Simulation summary

crystal; symmetry; method; remark; computed E_g [eV]
tetragonal Sc5AgZn4; No. 123; r²SCAN; -; 0.00
monoclinic Na2CaPbO4; No. 10; HSE06; -; 2.46
Ho2YbSe4; Pnma; r2SCAN+rVV10; 4f levels left out; 0.00
tetragonal ordered Ba0.2Sr0.8NbO3; No. 123; r²SCAN; -; 0.00